First-principles data

r2SCAN+rVV10 run on amorphous SiO2 with 4.1 OH/nm², reaction [C2H3O2]* + HfCp(OMe)3 → OMe* + [C2H3O2]Hf(C5H5)(OMe)2 (HfCp(OMe)3 = (cyclopentadienyl)trimethoxohafnium) at a full inhibitor layer of acetic acid (bound by AcOH + OH* → C2H3O2* + H2O; 3.4 per nm²), 1.45 nm² supercell (remark: one patch of a glass that a learned potential made; the slab has a lower form) finished: Bader charge of the reacting Si atom at the transition state = 3.34 e, Bader charge of the reacting Hf atom at the transition state = 2.52 e
r2SCAN+rVV10 run on (0001) surface of β-Si3N4 terminated by Cl (6.0 nm⁻²) and NH (6.0 nm⁻²), etch step (*N)2(*NH)SiCl + HCl(g) → (*N)2SiCl2···*NH2 (HCl adding across the Si-N back bond (to *NH)), 1.50 nm² surface cell (remark: charges from the smooth valence density) finished: Bader charge of the reacting Si atom at the transition state = 2.97 e, Bader charge of the reacting N atom at the transition state = -1.82 e, Bader charge of the reacting Cl atom at the transition state = -0.71 e, Bader charge of the reacting H atom at the transition state = 0.53 e